Calculated properties

Pt(CH2CHCH2)2 + HI → Pt(CH2CHCH2)I + CH3CHCH2 (gas-phase protonolysis) by transition-state theory with Eckart tunneling on ωB97M-V//ωB97X-D3(BJ) (remark: this method missed its lab check on rates) => log₁₀ reaction probability per collision (100 °C, high-pressure limit) -8.4, log₁₀ reaction probability per collision (200 °C, high-pressure limit) -7.4, log₁₀ reaction probability per collision (300 °C, high-pressure limit) -6.8, log₁₀ reaction probability per collision (400 °C, high-pressure limit) -6.3
SiCl(CH3)(OCH3)2 + CH3OH → SiCl(OCH3)3 + CH4 (gas-phase protonolysis) by transition-state theory with Eckart tunneling on ωB97M-V//ωB97X-D3(BJ) (remark: this method missed its lab check on rates) => log₁₀ reaction probability per collision (100 °C, high-pressure limit) -27.6, log₁₀ reaction probability per collision (200 °C, high-pressure limit) -23.2, log₁₀ reaction probability per collision (300 °C, high-pressure limit) -20.3, log₁₀ reaction probability per collision (400 °C, high-pressure limit) -18.1
the gas-phase oxidative addition Ni(CO)3 + HF → NiHF(CO)3 by transition-state theory with Eckart tunneling on ωB97M-V//ωB97X-D3(BJ) (remark: this method missed its lab check on rates; may be far slower at low pressure) => log₁₀ reaction probability per collision (100 °C, high-pressure limit) -24.7, log₁₀ reaction probability per collision (200 °C, high-pressure limit) -20.2, log₁₀ reaction probability per collision (300 °C, high-pressure limit) -17.2, log₁₀ reaction probability per collision (400 °C, high-pressure limit) -15.1
the gas-phase protolysis TaI5 + (CH3)2NNH2 → Ta(CH3N(CH3)NH)I4 + HI by transition-state theory with Eckart tunneling on ωB97M-V//ωB97X-D3(BJ) (remark: this method missed its lab check on rates; overstated, as the saddle lies below the reactants) => log₁₀ reaction probability per collision (100 °C, high-pressure limit) -5.5, log₁₀ reaction probability per collision (200 °C, high-pressure limit) -5.7, log₁₀ reaction probability per collision (300 °C, high-pressure limit) -5.8, log₁₀ reaction probability per collision (400 °C, high-pressure limit) -5.9
gas-phase oxidative addition NbHCp2 + H2O → NbH2Cp2(OH) by transition-state theory with Eckart tunneling on ωB97M-V//ωB97X-D3(BJ) (remark: this method missed its lab check on rates; needs a change of spin, so may be far slower; may be far slower at low pressure) => decadic logarithm of the fraction of reactive collisions for the singlet pathway in the infinite-pressure limit at 100 °C -10.1, decadic logarithm of the fraction of reactive collisions for the singlet pathway in the infinite-pressure limit at 200 °C -9.1, decadic logarithm of the fraction of reactive collisions for the singlet pathway in the infinite-pressure limit at 300 °C -8.4, decadic logarithm of the fraction of reactive collisions for the singlet pathway in the infinite-pressure limit at 400 °C -7.9
gas-phase reaction HfCp2Cl2 + cyclo[OSiH2OSiH2OSiH2] → Hf(OSiH2OSiH2OSiH2(cyclo[CHCHCHCHCH]))CpCl2, second reactant: a molecular model of a siloxane ring of three Si; surface modeled: silica by transition-state theory with Eckart tunneling on ωB97M-V//ωB97X-D3(BJ) (remark: not checked against measurements; another of the model's groups binds in the highest saddle, which may lie too low) => log₁₀ reaction probability per collision (100 °C, high-pressure limit) -28.1, log₁₀ reaction probability per collision (200 °C, high-pressure limit) -23.6, log₁₀ reaction probability per collision (300 °C, high-pressure limit) -20.6, log₁₀ reaction probability per collision (400 °C, high-pressure limit) -18.5
the gas-phase protolysis SiH(CH3)3 + PH3 → CH3SiH(CH3)PH2 + CH4 by transition-state theory with Eckart tunneling on ωB97M-V//ωB97X-D3(BJ) (remark: this method missed its lab check on rates) => log₁₀ reaction probability per collision (100 °C, high-pressure limit) -43.3, log₁₀ reaction probability per collision (200 °C, high-pressure limit) -35.1, log₁₀ reaction probability per collision (300 °C, high-pressure limit) -29.7, log₁₀ reaction probability per collision (400 °C, high-pressure limit) -25.8
the gas-phase protolysis RuF5 + HI → RuF4I + HF by transition-state theory with Eckart tunneling on ωB97M-V//ωB97X-D3(BJ) (remark: this method missed its lab check on rates; in ωB97M-V at 300 °C it's limited by collisions, so only an upper bound; overstated, as the saddle lies below the reactants) => log₁₀ reaction probability per collision (100 °C, high-pressure limit) 0.0, log₁₀ reaction probability per collision (200 °C, high-pressure limit) 0.0, log₁₀ reaction probability per collision (300 °C, high-pressure limit) -0.1, log₁₀ reaction probability per collision (400 °C, high-pressure limit) -0.4
ligand-exchange pathway from Si(OCH3)4 + GeH4 to SiH(OCH3)3 + GeH3OCH3 in the gas phase by transition-state theory with Eckart tunneling on ωB97M-V//ωB97X-D3(BJ) (remark: not checked against measurements) => log₁₀ reaction probability per collision (100 °C, high-pressure limit) -27.5, log₁₀ reaction probability per collision (200 °C, high-pressure limit) -22.7, log₁₀ reaction probability per collision (300 °C, high-pressure limit) -19.6, log₁₀ reaction probability per collision (400 °C, high-pressure limit) -17.4
Mo(NH2)2Cl3 + NH3 → Mo(NH2)3Cl2 + HCl (gas-phase protonolysis) by transition-state theory with Eckart tunneling on ωB97M-V//ωB97X-D3(BJ) (remark: this method missed its lab check on rates) => log₁₀ reaction probability per collision (100 °C, high-pressure limit) -5.5, log₁₀ reaction probability per collision (200 °C, high-pressure limit) -5.3, log₁₀ reaction probability per collision (300 °C, high-pressure limit) -5.2, log₁₀ reaction probability per collision (400 °C, high-pressure limit) -5.1
gas-phase silylation Sc(Me-amd)3 + SiH4 → Sc(Me-amd)2(SiH3) + HMe-amd, HMe-amd: N,N'-dimethylacetamidine, Me-amd: N,N'-dimethylacetamidinate by transition-state theory with Eckart tunneling on ωB97M-V//ωB97X-D3(BJ) (remark: not checked against measurements) => log₁₀ reaction probability per collision (100 °C, high-pressure limit) -20.4, log₁₀ reaction probability per collision (200 °C, high-pressure limit) -15.9, log₁₀ reaction probability per collision (300 °C, high-pressure limit) -13.7, log₁₀ reaction probability per collision (400 °C, high-pressure limit) -12.2
the gas-phase protolysis Pt(CH3)(OH)(CO)2 + H2O → Pt(OH)2(CO)2 + CH4 by transition-state theory with Eckart tunneling on ωB97M-V//ωB97X-D3(BJ) (remark: this method missed its lab check on rates) => log₁₀ reaction probability per collision (100 °C, high-pressure limit) -33.4, log₁₀ reaction probability per collision (200 °C, high-pressure limit) -27.5, log₁₀ reaction probability per collision (300 °C, high-pressure limit) -23.5, log₁₀ reaction probability per collision (400 °C, high-pressure limit) -20.6
the gas-phase ligand exchange HfH2(CH3O)2 + AlH3 → HfH3(CH3O) + AlH2(CH3O) by transition-state theory with Eckart tunneling on ωB97M-V//ωB97X-D3(BJ) (remark: not checked against measurements; in ωB97M-V at 300 °C it's limited by the products' separation, so only an upper bound; overstated, as the saddle lies below the reactants; the pair may be trapped as a complex) => log₁₀ reaction probability per collision (100 °C, high-pressure limit) -9.2, log₁₀ reaction probability per collision (200 °C, high-pressure limit) -7.2, log₁₀ reaction probability per collision (300 °C, high-pressure limit) -5.8, log₁₀ reaction probability per collision (400 °C, high-pressure limit) -4.9
gas-phase protolysis Co(EtCp)2 + HCl → Co(EtCp)Cl + EtCpH, EtCpH: 1-ethylcyclopentadiene by transition-state theory with Eckart tunneling on ωB97M-V//ωB97X-D3(BJ) (remark: this method missed its lab check on rates; part of the path wasn't followed, so the barrier may be higher; needs a change of spin, so may be far slower) => log10 of the fraction of collisions that lead to reaction at 100 °C, quartet path, high-pressure limit -10.9, log10 of the fraction of collisions that lead to reaction at 200 °C, quartet path, high-pressure limit -9.3, log10 of the fraction of collisions that lead to reaction at 300 °C, quartet path, high-pressure limit -8.3, log10 of the fraction of collisions that lead to reaction at 400 °C, quartet path, high-pressure limit -7.6
the gas-phase ligand exchange TaF5 + SiCl(CH3)3 → TaClF4 + SiF(CH3)3 by transition-state theory with Eckart tunneling on ωB97M-V//ωB97X-D3(BJ) (remark: not checked against measurements) => log₁₀ reaction probability per collision (100 °C, high-pressure limit) -8.8, log₁₀ reaction probability per collision (200 °C, high-pressure limit) -8.1, log₁₀ reaction probability per collision (300 °C, high-pressure limit) -7.6, log₁₀ reaction probability per collision (400 °C, high-pressure limit) -7.3
gas-phase protolysis Pt(CH3)(cod)Cl + HCl → Pt(cod)Cl2 + CH4, cod: 1,5-cyclooctadiene by transition-state theory with Eckart tunneling on ωB97M-V//ωB97X-D3(BJ) (remark: this method missed its lab check on rates) => log₁₀ reaction probability per collision (100 °C, high-pressure limit) -16.5, log₁₀ reaction probability per collision (200 °C, high-pressure limit) -14.1, log₁₀ reaction probability per collision (300 °C, high-pressure limit) -12.4, log₁₀ reaction probability per collision (400 °C, high-pressure limit) -11.2
ligand-exchange pathway from MoH(O)2Br + SiH4 to MoH2(O)2 + SiH3Br in the gas phase by transition-state theory with Eckart tunneling on ωB97M-V//ωB97X-D3(BJ) (remark: not checked against measurements) => log₁₀ reaction probability per collision (100 °C, high-pressure limit) -16.3, log₁₀ reaction probability per collision (200 °C, high-pressure limit) -13.7, log₁₀ reaction probability per collision (300 °C, high-pressure limit) -12.0, log₁₀ reaction probability per collision (400 °C, high-pressure limit) -10.8
ligand-exchange pathway from TiHI3 + SiH4 to TiH2I2 + SiH3I in the gas phase by transition-state theory with Eckart tunneling on ωB97M-V//ωB97X-D3(BJ) (remark: not checked against measurements) => log₁₀ reaction probability per collision (100 °C, high-pressure limit) -15.6, log₁₀ reaction probability per collision (200 °C, high-pressure limit) -13.3, log₁₀ reaction probability per collision (300 °C, high-pressure limit) -11.8, log₁₀ reaction probability per collision (400 °C, high-pressure limit) -10.7
gas-phase addition of N2H4 to MoO2(acac)2 giving MoO(NH2NH)(acac)2(OH), acac: acetylacetonate by transition-state theory with Eckart tunneling on ωB97M-V//ωB97X-D3(BJ) (remark: not checked against measurements; part of the path wasn't followed, so the barrier may be higher; may be far slower at low pressure) => log₁₀ reaction probability per collision (100 °C, high-pressure limit) -21.1, log₁₀ reaction probability per collision (200 °C, high-pressure limit) -18.1, log₁₀ reaction probability per collision (300 °C, high-pressure limit) -16.0, log₁₀ reaction probability per collision (400 °C, high-pressure limit) -14.5
gas-phase ligand exchange MoO2I2 + Al(N(CH3)2)3 → MoO2(N(CH3)2)I + Al(N(CH3)2)2I by transition-state theory with Eckart tunneling on ωB97M-V//ωB97X-D3(BJ) (remark: not checked against measurements; overstated, as the saddle lies below the reactants; the pair may be trapped as a complex) => log₁₀ reaction probability per collision (100 °C, high-pressure limit) -1.1, log₁₀ reaction probability per collision (200 °C, high-pressure limit) -2.4, log₁₀ reaction probability per collision (300 °C, high-pressure limit) -3.3, log₁₀ reaction probability per collision (400 °C, high-pressure limit) -3.9
the gas-phase ligand exchange InCl3 + GeH4 → InHCl2 + GeH3Cl by transition-state theory with Eckart tunneling on ωB97M-V//ωB97X-D3(BJ) (remark: not checked against measurements) => log₁₀ reaction probability per collision (100 °C, high-pressure limit) -15.1, log₁₀ reaction probability per collision (200 °C, high-pressure limit) -12.6, log₁₀ reaction probability per collision (300 °C, high-pressure limit) -11.0, log₁₀ reaction probability per collision (400 °C, high-pressure limit) -9.8
gas-phase abstraction Ru(CH2CHCH2)2(cod) + OH → Ru(cyclo[CH2CH2CHCHCH2CHCHCH])(CH2CHCH2)2 + H2O, cod: 1,5-cyclooctadiene by transition-state theory with Eckart tunneling on ωB97M-V//ωB97X-D3(BJ) (remark: not checked against measurements; overstated, as the saddle lies below the reactants) => log₁₀ reaction probability per collision (100 °C, high-pressure limit) -2.8, log₁₀ reaction probability per collision (200 °C, high-pressure limit) -2.9, log₁₀ reaction probability per collision (300 °C, high-pressure limit) -3.0, log₁₀ reaction probability per collision (400 °C, high-pressure limit) -3.1
the gas-phase ligand exchange SiH2Cl2 + Si(CH3)3(N(CH3)2) → SiHCl2N(CH3)2 + SiH(CH3)3 by transition-state theory with Eckart tunneling on ωB97M-V//ωB97X-D3(BJ) (remark: not checked against measurements; part of the path wasn't followed, so the barrier may be higher) => log₁₀ reaction probability per collision (100 °C, high-pressure limit) -20.5, log₁₀ reaction probability per collision (200 °C, high-pressure limit) -17.7, log₁₀ reaction probability per collision (300 °C, high-pressure limit) -15.8, log₁₀ reaction probability per collision (400 °C, high-pressure limit) -14.5
gas-phase abstraction Co(Me-amd)2 + CH3 → Co(CH3NC(CH3)NCH2)(Me-amd) + CH4, Me-amd: N,N'-dimethylacetamidinate by transition-state theory with Eckart tunneling on ωB97M-V//ωB97X-D3(BJ) (remark: not checked against measurements) => log₁₀ reaction probability per collision (100 °C, high-pressure limit) -12.4, log₁₀ reaction probability per collision (200 °C, high-pressure limit) -10.9, log₁₀ reaction probability per collision (300 °C, high-pressure limit) -9.9, log₁₀ reaction probability per collision (400 °C, high-pressure limit) -9.1
gas-phase reaction between Nb(CH3)3Cl2 and atomic Cl yielding Nb(CH2)(CH3)2Cl2 and HCl by abstraction by transition-state theory with Eckart tunneling on ωB97M-V//ωB97X-D3(BJ) (remark: not checked against measurements) => log₁₀ reaction probability per collision (100 °C, high-pressure limit) -0.8, log₁₀ reaction probability per collision (200 °C, high-pressure limit) -1.0, log₁₀ reaction probability per collision (300 °C, high-pressure limit) -1.2, log₁₀ reaction probability per collision (400 °C, high-pressure limit) -1.3
gas-phase protolysis Ti(N(CH3)2)3Cp + HCOOH → Ti(N(CH3)2)3(HCOO) + CpH by transition-state theory with Eckart tunneling on ωB97M-V//ωB97X-D3(BJ) (remark: this method missed its lab check on rates; part of the path wasn't followed, so the barrier may be higher) => log₁₀ reaction probability per collision (100 °C, high-pressure limit) -16.3, log₁₀ reaction probability per collision (200 °C, high-pressure limit) -14.2, log₁₀ reaction probability per collision (300 °C, high-pressure limit) -12.8, log₁₀ reaction probability per collision (400 °C, high-pressure limit) -11.7
gas-phase oxidative addition Rh(C2H4)Cp + SiHCl3 → RhH(SiCl3)(C2H4)Cp by transition-state theory with Eckart tunneling on ωB97M-V//ωB97X-D3(BJ) (remark: this method missed its lab check on rates; overstated, as the saddle lies below the reactants; may be far slower at low pressure) => log₁₀ reaction probability per collision (100 °C, high-pressure limit) -2.7, log₁₀ reaction probability per collision (200 °C, high-pressure limit) -3.4, log₁₀ reaction probability per collision (300 °C, high-pressure limit) -3.8, log₁₀ reaction probability per collision (400 °C, high-pressure limit) -4.1
Hf(CH3O)4 + CH3CH2OH → Hf(CH3CH2O)(CH3O)3 + CH3OH (gas-phase protonolysis) by transition-state theory with Eckart tunneling on ωB97M-V//ωB97X-D3(BJ) (remark: this method missed its lab check on rates; overstated, as the saddle lies below the reactants) => log₁₀ reaction probability per collision (100 °C, high-pressure limit) -3.0, log₁₀ reaction probability per collision (200 °C, high-pressure limit) -3.5, log₁₀ reaction probability per collision (300 °C, high-pressure limit) -3.8, log₁₀ reaction probability per collision (400 °C, high-pressure limit) -4.0
NbCl5 + CH3CH2OH → Nb(CH3CH2O)Cl4 + HCl (gas-phase protonolysis) by transition-state theory with Eckart tunneling on ωB97M-V//ωB97X-D3(BJ) (remark: this method missed its lab check on rates; overstated, as the saddle lies below the reactants) => log₁₀ reaction probability per collision (100 °C, high-pressure limit) -4.2, log₁₀ reaction probability per collision (200 °C, high-pressure limit) -4.5, log₁₀ reaction probability per collision (300 °C, high-pressure limit) -4.6, log₁₀ reaction probability per collision (400 °C, high-pressure limit) -4.7
ligand-exchange pathway from MoCl4 + Al(C2H5)3 to Mo(C2H5)Cl3 + Al(C2H5)2Cl in the gas phase by transition-state theory with Eckart tunneling on ωB97M-V//ωB97X-D3(BJ) (ωB97X-V for some structures) (remark: not checked against measurements; in ωB97M-V at 300 °C it's limited by collisions, so only an upper bound; a far lower saddle may exist; overstated, as the saddle lies below the reactants) => log₁₀ reaction probability per collision (100 °C, high-pressure limit) 0.0, log₁₀ reaction probability per collision (200 °C, high-pressure limit) 0.0, log₁₀ reaction probability per collision (300 °C, high-pressure limit) 0.0, log₁₀ reaction probability per collision (400 °C, high-pressure limit) 0.0
gas-phase ligand exchange TaCp(CO)4 + AlH3 → TaH(CO)4 + AlH2Cp by transition-state theory with Eckart tunneling on ωB97M-V//ωB97X-D3(BJ) (remark: not checked against measurements; in ωB97M-V at 300 °C it's limited by the products' separation, so only an upper bound) => log₁₀ reaction probability per collision (100 °C, high-pressure limit) -30.8, log₁₀ reaction probability per collision (200 °C, high-pressure limit) -23.8, log₁₀ reaction probability per collision (300 °C, high-pressure limit) -19.2, log₁₀ reaction probability per collision (400 °C, high-pressure limit) -16.0
MoO2(NH2)Br + NH3 → MoO2(NH2)2 + HBr (gas-phase protonolysis) by transition-state theory with Eckart tunneling on ωB97M-V//ωB97X-D3(BJ) (remark: this method missed its lab check on rates) => log₁₀ reaction probability per collision (100 °C, high-pressure limit) -12.3, log₁₀ reaction probability per collision (200 °C, high-pressure limit) -10.6, log₁₀ reaction probability per collision (300 °C, high-pressure limit) -9.5, log₁₀ reaction probability per collision (400 °C, high-pressure limit) -8.7